formula; space group; system; functional; remark; surface energy [J/m²]
wurtzite-derived orthorhombic zinc tin nitride; Pna2₁, No. 33; (210)-oriented surface; r2SCAN+rVV10; may be polar; 1.91
CuO₁₁V₄; Cm, No. 8; (010)-oriented surface; r²SCAN; -; 0.66
diphosphorus tetrabromide; P1̄, No. 2; (11̄0)-oriented surface; r2SCAN+D4; -; 0.10
Ga₄GeSb₂Se; I4̄2m, No. 121; (211)-oriented surface; r2SCAN+rVV10; -; 0.76
GaLaNi; Pnma, No. 62; (211)-oriented surface, no spin; r²SCAN; perhaps lowered by a distortion; 1.02
Al₃TaZr₄; I4/mcm, No. 140; (211)-oriented surface; r²SCAN; -; 1.98
RbNa2YI6; R3; (01-12) surface; r2SCAN+rVV10; perhaps lowered by a distortion; 0.22
Al₈PSb₇; F4̄3m, No. 216; (111)-oriented surface; r²SCAN; may be polar; 0.80
gadolinium orthoborate; C2/c, No. 15; (311̄)-oriented surface; r²SCAN; -; 0.88
BaS₄SiSr; P2₁/m, No. 11; (101̄)-oriented surface; r2SCAN+rVV10; -; 0.41
Ba₂O₃Pb; P1̄, No. 2; (100)-oriented surface; r²SCAN; -; 0.25
LuO₁₉Ta₇; P6̄c2, No. 188; (101̄2)-oriented surface; r²SCAN; -; 1.25
NaB3H8; Pmn21; (100) surface; r2SCAN+rVV10; -; 0.15
tricopper silicide; P6₃/mmc, No. 194; (112̄0)-oriented surface; r²SCAN; -; 1.32
Na₂O₆Si₂Zn; Fdd2, No. 43; (010)-oriented surface; r²SCAN; -; 1.24
SrIr2GaSi; I4mm; (001) surface; r²SCAN; -; 1.05